{"compound": "(111) spinel MnRh2O4 surface", "method": "r²SCAN+U", "remark": "may be polar", "surface energy [J/m²]": 1.64}
{"compound": "(111) Gd3YO6 surface", "space_group": "Ia-3, #206", "method": "DFT-r2SCAN", "ionization energy [eV]": 5.43}
{"compound": "(212) FeCo2Sn3 surface", "space_group": "Pmma, #51", "method": "DFT-r2SCAN", "work function [eV]": 4.43}
{"compound": "(110) Zr3As surface", "space_group": "P42/n, #86", "method": "DFT-r2SCAN", "adsorption energy of F by r2SCAN [eV]": -2.88}
{"compound": "(001) Ti9In3O2 surface", "space_group": "C2/m, #12", "method": "DFT-r2SCAN", "adsorption energy of whole N2 in r2SCAN [eV]": -2.68}
{"compound": "KC3O4N3", "space_group": "C2/c, #15", "system": "B_C", "method": "r²SCAN+rVV10, against HSE06's band edges", "dopant acceptor level above the valence-band top [eV]": 2.57, "defect's deepest level, from the nearer band edge [eV]": 1.75}
{"compound": "Y5SiS4", "space_group": "I4/m", "method": "r²SCAN+rVV10", "calculated band gap [eV]": 0.00}
{"compound": "(11-20) wurtsalt ZnZrN2 surface", "method": "HSE06, as a correction to r²SCAN+rVV10", "remark": "a learned potential puts a cut that couldn't be used 0.16 J/m² lower", "ionisation energy by HSE06 at the most stable face [eV]": 4.62, "electron affinity by HSE06 [eV]": 1.40}
{"compound": "HoRuGa3", "space_group": "Pm-3m", "method": "DFT-PBEsol", "formation energy [eV per atom]": -0.61}
{"compound": "(201) Ti2Ta2C3 surface", "space_group": "C2/m, #12", "method": "DFT-r2SCAN", "work function [eV]": 3.31}
{"compound": "Sc7NbW12O48", "space_group": "P1, #1", "method": "DFT-r2SCAN", "remark": "the magnetic order is undecided", "largest atomic moment [μB]": 0.74, "magnetisation [T]": 0.02, "lead of parallel spins over the best other order [meV per magnetic atom]": 0.0}
{"compound": "(20-1) Sn5Se7 surface", "space_group": "C2/m, #12", "method": "DFT-r2SCAN", "surface energy [J/m²]": 0.14}
{"compound": "Gd2OSeF2", "space_group": "P63/m, #176", "method": "DFT-HSE06", "calculated band gap [eV]": 3.77}
{"compound": "In2SiSe", "space_group": "I-42d, #122", "method": "the study of doping limits (r²SCAN+rVV10, against HSE06's band edges)", "p-type doping limit above the valence-band top [eV]": 0.61, "n-type doping limit below the conduction-band bottom [eV]": -0.41}
{"compound": "pyrochlore lutetium titanate", "method": "r²SCAN+U", "formation energy [eV per atom]": -3.63}
{"compound": "BaAg6Sn2", "space_group": "P4/mmm, #123", "system": "v_Sn^{0}", "method": "r²SCAN+rVV10", "change of the net moment by a vacancy [μB]": 0.00}
{"compound": "Sc5In", "space_group": "Cmmm, #65", "method": "DFT-r2SCAN", "volume [Å³ per atom]": 23.9}
{"compound": "Zn2FeAlTi2(PO4)6", "space_group": "R3, #146", "method": "r²SCAN+U", "shear modulus [GPa]": 62, "Young's modulus [GPa]": 163}
{"compound": "TiV2Se4", "space_group": "C2/m, #12", "method": "DFT-r2SCAN", "volume [Å³ per atom]": 19.8}
{"compound": "Ca3NiSn3", "space_group": "C2/m", "method": "DFT-r2SCAN", "volume [Å³ per atom]": 26.2}
{"compound": "AgGa7Al8Sb16", "space_group": "P1, #1", "method": "DFT-PBEsol", "formation energy [eV per atom]": -0.07}
{"compound": "YRuO4", "space_group": "Pc, #7", "method": "DFT-HSE06", "calculated least direct gap [eV]": 2.09, "calculated band gap with spin-orbit coupling [eV]": 1.99}
{"compound": "Y6Ni2Pt", "space_group": "Immm, #71", "method": "DFT-r2SCAN", "density [g/cm³]": 6.52, "energy above competing phases [meV/atom]": 35, "cohesive energy [eV/atom]": 4.88, "states at Fermi level [per eV per atom]": 0.73}
{"compound": "copper chromium selenophosphate (CuCrP2Se6)", "space_group": "C2, #5", "method": "r²SCAN+rVV10", "remark": "the magnetic order is undecided", "magnetic moment [μB per atom]": 0.30}
{"compound": "NbPdGe", "space_group": "Pnma, #62", "method": "r²SCAN+rVV10", "shear modulus [GPa]": 69, "Young's modulus [GPa]": 185}
{"compound": "Ba2CaPt4Bi4", "space_group": "Immm, #71", "method": "DFT-r2SCAN", "formation energy [eV per atom]": -0.71}
{"compound": "MoNi8", "space_group": "I4/mmm, #139", "method": "DFT-r2SCAN", "volume [Å³ per atom]": 10.9}
{"compound": "(100) Y3Au4Al7 surface", "space_group": "Immm, #71", "method": "DFT-r2SCAN", "surface energy [J/m²]": 1.36}
{"compound": "Ruddlesden-Popper Sr2TiO4", "space_group": "I4/mmm", "method": "r²SCAN for the defects, against the other code's G0W0 band edges", "p-type doping limit above G0W0's valence-band top [eV]": 1.15, "n-type doping limit below G0W0's conduction-band bottom [eV]": -1.22}
{"compound": "(120) Ag2S3 surface", "space_group": "Fdd2, #43", "method": "r²SCAN+rVV10", "remark": "may be polar", "surface energy [J/m²]": 0.43}
{"compound": "Pr4C2Br5", "space_group": "C2/m", "method": "r²SCAN+rVV10", "elongation of the equilibrium shape": 1.93, "flatness of the equilibrium shape": 1.267, "share of the equilibrium shape on its main form of face [%]": 41, "mean surface energy of the equilibrium shape [J/m²]": 0.38, "formation energy of a 5 nm particle [eV per atom]": -1.503, "sphericity of the equilibrium shape": 0.82}
{"compound": "Ba2Ti11O24", "space_group": "P1", "system": "(100) surface", "method": "DFT-r2SCAN", "surface energy [J/m²]": 0.78}